| formula | symmetry | system | method | mean nearest-neighbor separation [Å] | film thickness t from the outermost nuclear positions [Å] | minimum distance between any two atoms [Å] |
|---|---|---|---|---|---|---|
| InGa2P3(1 0 0) slab | I-4m2, tetragonal | 5.9 Å film | DFT-PBEsol | 2.388 | 4.495 | 2.344 |
| PtSeTe | P3m1 | (11-20) surface, 7.8 Å film | DFT-PBE | 2.539 | 6.224 | 2.448 |